Calculated properties

Formula & System & Functional & Remark & Charge state with minimum formation energy at the InP VBM [e] & Most stable defect charge when the Fermi energy is at the bottom of the InP conduction band [e] \\
\hline
vacancy on the P site near the interface of Al$_{2}$O$_{3}$ and In-terminated InP (001) & 2.0 Å from interface 1 toward the InP bulk, top cation-terminated (001) InP/Al$_{2}$O$_{3}$ boundary, bonds to 4 In & r²SCAN & one site in one model; shallow levels aren't counted; includes a wider rearrangement of the stack; a charge may be bound only by the small cell & 1 & -1 \\